monoclinic HfO2 (P21/c), Bi on Hf's site, charge 0, spin 1/2, about C1 symmetry, nucleus: Bi with 7 O at 2.12 to 2.41 Å, part of the defect and with the most spin by DD-PBE0 on HSE06 geometries (remark: this charge is never the stable one; the isotropic part lacks core polarization) => isotropic hyperfine constant a_iso of bismuth-209 29749 MHz, anisotropic ²⁰⁹Bi hyperfine constant b (A∥ = a + 2b) 26.0 MHz